First-principles data

Q: What does DFT (r2SCAN) give for a (11-20)-oriented surface of W₂Ni₃Si (P6₃/mmc) (remark: on (11−20))?
A: The energy barrier for dissociating gaseous H₂S on the surface (r²SCAN) is 0.00 eV.

Q: What does DFT (r2SCAN) give for a (211)-oriented surface of BaPd₂P₄ (I4/mmm) (remark: on (211), with the saddle 0.11 eV below the gas)?
A: The energy barrier for dissociating gaseous H₂S on the surface (r²SCAN) is 0.00 eV.